Compound & Symmetry & Case & Theory & Remark & Result \\
\hline
a free-standing (100) film of 8 cation layers cut from polar orthorhombic (Pca21) HfO2 & - & polar axis c, bare & r²SCAN+rVV10 & not checked against measurements & mean Bader charge of the cations in cation layer 1, counted inward from the surface and averaged over the two faces 2.58 e; mean Bader charge of the cations in cation layer 2, counted inward from the surface and averaged over the two faces 2.65 e; mean Bader charge of the cations in cation layer 3, counted inward from the surface and averaged over the two faces 2.66 e; mean Bader charge of the cations in cation layer 4, counted inward from the surface and averaged over the two faces 2.66 e \\
amorphous InGaZnO4 (cooled at 270 K/ps) & - & Ga atom (neighbours O at 1.83, 1.87, 1.89 and 1.91 Å; nearest metal In at 2.79 Å; 3.52 Å from the defect) at interstitial H (charge +1; as a hydroxyl; nearest metals In at 2.7 Å, Zn at 2.8 Å, In at 2.8 Å, In at 3.1 Å and In at 3.1 Å) & HSE06 on r²SCAN geometries & such values missed their lab check; a learned potential made the glass; includes a lasting rearrangement of the glass & ⁷¹Ga quadrupole coupling constant (C_Q) 18.6 MHz; η (EFG) 0.43 \\
amorphous SiO2 with 4.1 OH per nm² & - & band of the umbrella of CH3 bonded to C (one mode per cell) at the reacting site after the step O-H* + Si(nPr)(OMe)3 → O-Si(nPr)(OMe)2* + MeOH, 1.5 nm² cell & DFT-PBEsol & not checked against measurements; one small patch, and a learned potential made the glass; the product may have lower forms; rough, from few k-points & I_IR per cell (in-plane, x + y) 1.9 km/mol \\
reaction Ru(tmm)(CO)3* → Ru(CO)3* + tmm* on Ru(0001) precovered with 7.5 NH per nm² & - & 1.59 nm² cell, tmm: trimethylenemethane & harmonic transition-state theory on RPBE//rev-vdW-DF2 & the barrier may be too high, as the path starts above the reactants' lowest state; DFT didn't follow the whole path; may be too fast, as any rise to the separated fragments isn't counted; the reactant is unbound in this method, so this means little & log10 k_fwd (s⁻¹) at 200 °C -2.6; log10 k_fwd (s⁻¹) at 300 °C 0.3; log10 k_fwd (s⁻¹) at 400 °C 2.3 \\
beta-Sn4Ir & - & r2SCAN structure & r²SCAN + spin-orbit coupling + Boltzmann transport with a constant mean free path & not checked against measurements & transverse Lorentz-force magnetoresistance Δρ/ρ (mean over three axes, B × MFP = 100 T nm) 4.3 %; transverse Lorentz-force magnetoresistance Δρ/ρ (mean over three axes, B × MFP = 1000 T nm) 90 %; longitudinal orbital magnetoresistance Δρ/ρ at Bℓ = 100 T nm, averaged over three axes 1.8 %; longitudinal orbital magnetoresistance Δρ/ρ at Bℓ = 1000 T nm, averaged over three axes 29 % \\
gaseous CCl2I & - & name: dichloroiodomethyl radical & binary-encounter-Bethe (BEB) theory on Hartree-Fock orbitals with an ωB97M-V threshold & not checked against measurements & total electron-impact ionization cross section Q_ion(10 eV) 0.235 Å²; total electron-impact ionization cross section Q_ion(12 eV) 0.819 Å²; total electron-impact ionization cross section Q_ion(15 eV) 2.48 Å²; total electron-impact ionization cross section Q_ion(20 eV) 5.48 Å²; total electron-impact ionization cross section Q_ion(30 eV) 9.41 Å²; total electron-impact ionization cross section Q_ion(50 eV) 12.3 Å² \\
AlIr & Pm-3m, cubic & Co_Ir & DFT-PBEsol & - & m_loc(Co defect), sign relative to the total moment of the cell 0.91 μB \\
Be-doped rock-salt MgO (8 Be replacing Mg in 16 formula units) & - & lowest arrangement found, stress-free & HSE06 on r²SCAN+rVV10 geometries & not checked against measurements; the rock-salt cell is probably only metastable; the rock-salt cell is far from its ideal form & ΔE vs. 0.5 rocksalt MgO + 0.5 wurtzite BeO 391.8 meV per formula unit \\
gaseous BiS & - & name: bismuth monosulfide & B2GP-PLYP-D3(BJ)//ωB97X-D3(BJ) & not checked against measurements & IP_vert 7.53 eV; adiabatic ionization energy (AIE) 7.61 eV; vertical EA 1.38 eV; EA_adiab 1.59 eV; VDE of the anion 1.51 eV \\
Ir (iridium) & Fm-3m, cubic & self-supporting film (orientation (111), thickness 0.67 nm), 3 atomic layers, with 7.8 N atoms/nm² adsorbed in an ordered layer on the top face, 300 K, current along [10-1] & DFT (r2SCAN) & not checked against measurements; the adsorbed layer is unstable against desorbing as molecules & Sharvin conductance per unit width with E_F shifted by -0.2 eV 12.2 G₀/nm; Sharvin conductance per unit width with E_F shifted by -0.1 eV 11.9 G₀/nm; Sharvin conductance per unit width with E_F shifted by +0.1 eV 11.1 G₀/nm; Sharvin conductance per unit width with E_F shifted by +0.2 eV 10.7 G₀/nm \\
deformation-type (intrinsic) stacking fault on (111) in a random fcc Al0.917Ga0.083 alloy & - & without segregation & RPBE on r²SCAN geometries & the same calculation in r2SCAN missed its lab check & specific fault energy 106 mJ/m² \\
gas-phase reaction MoO2Br2 + Si(OSiH3)3 → MoOBr2 + Si(O)(OSiH3)3 & - & second reactant: a molecular model of an E′ centre, which is a threefold Si with an unpaired electron; surface modeled: silica & collision-limit rate theory on PW6B95-D3(BJ)//ωB97X-D3(BJ) & not checked against measurements; no saddle was found, and the real rate may be far lower; the pair has a much lower bound form, so the molecule may stay on the site instead; the pair may be trapped as a complex & upper bound on log10 k_HPL at 100 °C (k in cm³/molecule/s) -19.9; upper bound on log10 k_HPL at 200 °C (k in cm³/molecule/s) -17.4; upper bound on log10 k_HPL at 300 °C (k in cm³/molecule/s) -15.8; upper bound on log10 k_HPL at 400 °C (k in cm³/molecule/s) -14.7 \\
dissociative electron ionisation of an isolated TiF3(NH2) molecule giving neutral TiF2(NH2), F⁺ and 2 outgoing electrons & - & - & r²SCAN-D4//ωB97X-D3(BJ) & not checked against measurements & thermochemical threshold at 0 K 23.54 eV \\
IrTaSi & Pnma, orthorhombic & r2SCAN structure, axes b < a < c & r²SCAN + Boltzmann transport with a constant mean free path & this method missed its lab check; the bands' parts of the mean Hall coefficient nearly cancel, so unequal scattering could change even its sign & apparent carrier density 1/(e·abs(⟨R_H⟩)) at 295 K 2.21 ×10²² cm⁻³; Hall mobility per nm of mean free path at 295 K 0.603 cm²/(V s) \\
intermediate in the aqueous oxidation of the Si-Si bond of SiHF2-SiH3 (a cluster model of silicon) by H2O2 & - & 3 further explicit waters, etchant at 1 mol/L, multistep oxidation; at this point: adduct & ωB97M-V/SMD//B3LYP-D4 & - & Wiberg index of the scissile Si–Si bond to the leaving group 0.89; q_IAO(central Si) 1.31 e; IAO partial charge of the leaving silicon atom 0.29 e; Wiberg bond order of the new Si–O bond 0.48 \\
an intermediate of the gas-phase ligand exchange IrF6 + Zn(C2H5)2 → Ir(C2H5)F5 + Zn(C2H5)F & - & quartet, whose only reacting bonds are the old Ir-F and the new Zn-F & PW6B95-D3(BJ)//ωB97X-D3(BJ) & not checked against measurements; strong spin-orbit coupling is left out & ΔH(298 K) relative to separated reactants -186.8 kJ mol⁻¹ \\
isolated neutral Ne–Hf diatomic system & - & lowest electronic state found, spin-unrestricted & scalar-relativistic r²SCAN & - & mean-square total spin ⟨S²⟩ at a distance of 0.6 Å 0.00; mean-square total spin ⟨S²⟩ at a distance of 0.7 Å 2.00; mean-square total spin ⟨S²⟩ at a distance of 0.8 Å 2.00; mean-square total spin ⟨S²⟩ at a distance of 0.9 Å 1.01; mean-square total spin ⟨S²⟩ at a distance of 1 Å 1.01; mean-square total spin ⟨S²⟩ at a distance of 1.1 Å 1.01 \\
monoclinic zirconium(IV) oxide & - & Cu_Zr, charge +2, spin 3/2, about C1 symmetry, nucleus: Zr with 7 O at 2.04 to 2.36 Å, 2.36 Å from the atom with the most spin & PBEsol on HSE06 geometries & not checked against measurements; a lower, rearranged state exists; the ground state is unsure & quadrupolar coupling constant of ⁹¹Zr -31.1 MHz \\
Si0.5Ge0.5(100)-(2×1) slab whose dimer atoms each carry one H & - & reaction Si-H* + AlMe3 → Si-AlMe2* + CH4 (ligand exchange on a hydrogen-ended surface), 1.22 nm² cell & HSE06-D3(BJ)//r²SCAN+rVV10 & not checked against measurements; one random arrangement of the alloy & E_ads of the unreacted molecule (negative = bound) -0.64 eV; E(separated products) − E(separated reactants) -0.87 eV; E_rxn with the gaseous product still adsorbed, relative to the separated reactants -1.09 eV; desorption energy of the volatile product 0.23 eV \\
removal of one neutral fluorine atom from PFBr2⁺ in vacuum to leave PBr2⁺ & - & - & ωB97M-V//ωB97X-D3(BJ) & not checked against measurements & energy of dissociation at 0 K 3.50 eV \\
pristine W(110) & - & reaction Ta(NMe2)5 → Ta(NMe2)4* + NMe2* (Ta(NMe2)5 = pentakis(dimethylamido)tantalum) at a full inhibitor layer of aniline (bound by aniline → C6H6N* + ½ H2; 2.0 per nm²), less one molecule per cell,, 1.48 nm² cell, gas at 10 Pa & transition-state theory on optB88-vdW//r²SCAN+rVV10 & not checked against measurements; a lower path may exist; a product has no bond to the surface, and might desorb; with estimated vibrations & lg(k_rev/s⁻¹), T = 250 °C 3.7 \\
removal of SiH3O from gaseous SiCl(OSiH3) to leave SiCl & - & - & PBE0-D3(BJ)//ωB97X-D3(BJ) & not checked against measurements & bond dissociation energy D_0 5.26 eV \\
pristine Mo(110) & - & benzenethiol adsorbed, 1.12 nm² cell, gas at 10 Pa & transition-state theory on rev-vdW-DF2//r²SCAN+rVV10 & this method missed its lab check on desorption & log₁₀ of the equilibrium fractional surface coverage of the undissociated molecule at 250 °C, reactions excluded 0.0 \\
CuAu-ordered GaAlAs2 & P-4m2 & C on Al's site, an ordered alloy & hybrid DFT (HSE06) & - & minimum C–As interatomic distance in charge state +1 2.09 Å; distance of the C atom from the lattice site, charge +1 0.01 Å; minimum C–As interatomic distance in charge state 0 2.14 Å; distance of the C atom from the lattice site, charge 0 0.01 Å; minimum C–As interatomic distance in charge state -1 1.99 Å; distance of the C atom from the lattice site, charge -1 1.14 Å \\
dissociation of BH2N(C(CH3)(NCH3))(CH3)* into BHN(C(CH3)(NCH3))(CH3)* and H* on Rh(111) & - & - & optB88-vdW//rev-vdW-DF2 & the same calculation in rev-vdW-DF2 missed its lab check & reaction barrier measured from the adsorbed reactant 0.03 eV; transition-state energy relative to the gas-phase reactant -2.67 eV \\
amorphous indium gallium oxide with an atomic In:Ga ratio of 3:1 & - & In atom (bonded to 5 O; to 6 O without the defect; 2.31 Å from the defect) at an O vacancy holding one H (charge +1; as H on metal; the missing O was bonded to 4 In; nearest metals In at 2.1 Å, In at 2.2 Å, In at 2.3 Å, In at 3.0 Å and Ga at 3.3 Å) & LAK on r²SCAN geometries & such values missed their lab check, which had only other elements; a learned potential made the glass; the sign means little, as η is near 1 & ¹¹⁵In quadrupolar coupling constant C_Q 130 MHz \\
SiI3OC(CH3)(CHC(CH3)(O))(ads) → SiI2OC(CH3)(CHC(CH3)(O))(ads) + I(ads) on CoSi(100) (Co/Si-terminated) & - & - & r²SCAN+rVV10//rev-vdW-DF2 & not checked against measurements; a lower, chelated state may have been missed; an adsorbate has partly split; the slab's lower magnetic state isn't used & reaction energy relative to isolated adsorbed species, without coadsorbate interactions -1.71 eV \\
dissociative electron ionisation of an isolated AsOF2 molecule into AsF2⁺, atomic oxygen and 2 outgoing electrons & - & - & PBE0-D3(BJ)//ωB97X-D3(BJ) & not checked against measurements & thermochemical threshold at 0 K 12.51 eV \\
Si-substituted InP (F-43m, In-site dopant fraction 6.25%, dopant concentration 1.2×10²¹ cm⁻³) & - & periodic array of neutral dopants, at the undoped r2SCAN+rVV10 lattice, no spin-orbit coupling & HSE06 on r²SCAN geometries & not checked against measurements; the sampled k-points may miss some valleys & electron Fermi energy (E_F − E_c) with the donors replaced by host atoms and their electrons compensated by jellium 1.104 eV \\
orthorhombic Pca2_1 HfO2:Si with Si on 6.25% of cation sites and the dopants put into adjacent cation planes in turn, the planes normal to the polar phase's c axis & - & stress-free, Hf30Si2O64 cell, uniform polarization reversal with the polar and spacer layers swapping roles & HSE06 on r²SCAN+rVV10 geometries & another path to the same state is lower & theoretical energy gap (at the transition state) 6.37 eV \\
gaseous PtI3 & - & name: platinum triiodide & ωB97M-V//ωB97X-D3(BJ) & - & I-centred 5p character of the orbital holding the additional electron in the structurally relaxed anion 53 %; Pt-centred 5d character of the orbital holding the additional electron in the structurally relaxed anion 47 %; rms radius of the anion orbital holding the extra electron after geometry relaxation 2.3 Å \\
dissociative electron ionisation of an isolated WHF3 molecule giving neutral WF3, H⁺ and 2 outgoing electrons & - & - & CCSD(T)//ωB97X-D3(BJ) & not checked against measurements; a ground state's spin is unsure & thermochemical threshold at 0 K 16.43 eV \\